Computed values

## Pd$_2$Ta$_3$ (I4/mmm)
EAM (force field) results
bulk modulus B: 171 GPa

## Ni$_4$Co$_3$ (R3)
OFR2 results
density of states within about 0.2 eV of the Fermi energy: 1.074 states/eV per atom
electron spin polarization in an energy window around E$_F$: -72.16 %
largest local magnetic moment (spin contribution): 1.699 Bohr magnetons